First-principles data

* Al₂Ga₂Mg (No. 139): HISS density of states within about 0.2 eV of the Fermi level 0.236 states/eV per atom
* InNi₂Sc₂, (100)-cut slab, about 7 Å thick, orientation given in the ordered crystal's axes, with iron in place of the outermost nickel: r²SCAN density of states within about 0.2 eV of the Fermi level 0.750 states/eV per atom, spin polarisation near the Fermi level -31.66 %, largest spin moment on one atom 2.697 μB
* Co₂MoRh(112̄0) surface (No. 156), film 4.0 angstroms in thickness: r²SCAN+rVV10 density of states within about 0.2 eV of the Fermi level 0.818 states/eV per atom, spin polarisation near the Fermi level -28.78 %, largest spin moment on one atom 2.191 μB
* C₂Eu (No. 139): r²SCAN+SOC density of states within about 0.2 eV of the Fermi level 1.447 states/eV per atom, largest spin moment on one atom 6.298 μB, largest orbital moment on one atom, in size 0.503 μB
* Ga₂NTi₃(001) surface (No. 213), film 10.2 angstroms in thickness: PBEsol density of states within about 0.2 eV of the Fermi level 0.761 states/eV per atom
* C₂Ge₅Si₃(010) surface (No. 44), film 7.3 angstroms in thickness: r²SCAN density of states within about 0.2 eV of the Fermi level 0.180 states/eV per atom
* CaGa₂GePd (No. 107): PBEsol+SOC density of states within about 0.2 eV of the Fermi level 0.320 states/eV per atom
* Co₃Fe₂Pd₃ (No. 156): r²SCAN density of states within about 0.2 eV of the Fermi level 0.571 states/eV per atom, spin polarisation near the Fermi level -51.88 %, shear modulus (Hill average) 59.56 GPa, Young's modulus (Hill average) 161.1 GPa, elastic constant C11 253.0 GPa, elastic constant C12 159.8 GPa
* AlIrMgRh(110) surface (No. 216), film 10.7 angstroms in thickness: HSE06 (remark: doubtful) density of states within about 0.2 eV of the Fermi level 0.309 states/eV per atom
* IrLaPRhSn(100) surface (No. 129), film 8.2 angstroms in thickness: HSE12 density of states within about 0.2 eV of the Fermi level 0.381 states/eV per atom
* Hf₂S₃(010) surface (No. 12), film 10.6 angstroms in thickness: r²SCAN density of states within about 0.2 eV of the Fermi level 0.436 states/eV per atom
* Ba₂MgSr(110) surface (No. 99), film 12.0 angstroms in thickness: r²SCAN+SOC (remark: doubtful) density of states within about 0.2 eV of the Fermi level 1.389 states/eV per atom
* Al₃Zn (No. 12): HSE06 density of states within about 0.2 eV of the Fermi level 0.325 states/eV per atom, mean Fermi velocity 12.00 10⁵ m/s
* BGaMn(100) surface (No. 65), film 8.4 angstroms in thickness: HSE06 density of states within about 0.2 eV of the Fermi level 0.305 states/eV per atom, spin polarisation near the Fermi level -22.76 %, largest spin moment on one atom 3.373 μB
* AgMgSn(110) surface (No. 139), film 9.0 angstroms in thickness: HSE06 density of states within about 0.2 eV of the Fermi level 0.239 states/eV per atom
* Co₃Ni₃Pt(0001) surface (No. 176), film 6.1 angstroms in thickness: r²SCAN+rVV10 density of states within about 0.2 eV of the Fermi level 1.064 states/eV per atom, spin polarisation near the Fermi level -69.57 %, largest spin moment on one atom 2.117 μB